rSCAN gives B2 AgMg in Pm-3m, #221 (on the lattice of AgCd) a mean density of states in a window of roughly ±0.2 eV centred on EF of 0.283 states/eV per atom and an avg. Fermi velocity vF of 13.27 10⁵ m/s. DFT (PBEsol) predicts that a sheet of NbS2Te2Zr (-1.2% biaxial strain in its plane) has a mean density of states in a window of roughly ±0.2 eV centred on EF of 0.520 states/eV per atom, an E_strained − E_unstrained of 2.817 meV atom⁻¹ and an avg. in-plane σ2D (tension > 0) of -1.022 N/m. DFT (PBE) gives hexagonal C3NbTa2 in P-6m2, #187 a mean density of states in a window of roughly ±0.2 eV centred on EF of 0.840 states/eV per atom. DFT (PBE) gives cubic Ag2InMg in Fm-3m, #225 (-1.5% uniaxial strain along [111]) (remark: doubtful: the k-mesh, or the interpolation on it, may be too coarse) a mean density of states in a window of roughly ±0.2 eV centred on EF of 0.213 states/eV per atom and an avg. Fermi velocity vF of 13.94 10⁵ m/s. DFT (PBE) predicts that monoclinic Ag2In2Sn in Cm, #8 (+2% biaxial strain in the (100) plane) (remark: doubtful: the k-mesh, or the interpolation on it, may be too coarse) has a mean density of states in a window of roughly ±0.2 eV centred on EF of 0.402 states/eV per atom. DFT (PBEsol) gives monoclinic CdCuO4Zn2 in Pm, #6 a mean density of states in a window of roughly ±0.2 eV centred on EF of 0.423 states/eV per atom, a spin polarization near the Fermi level of -70.25 % and a highest spin moment of any atom of 0.552 μ_B. revPBE predicts that tetragonal Cu3Ir3Mn2 in P-4m2, #115 (at 15 GPa) has a mean density of states in a window of roughly ±0.2 eV centred on EF of 0.663 states/eV per atom, a spin polarization near the Fermi level of 38.84 % and a highest spin moment of any atom of 2.970 μ_B. SCAN predicts that cubic AuFeV6 in Pm-3, #200 (+3.6% shear strain between [110] and [001]) has a mean density of states in a window of roughly ±0.2 eV centred on EF of 0.960 states/eV per atom, an E_strained − E_unstrained of 3.807 meV atom⁻¹ and a shear stress of 2.862 GPa.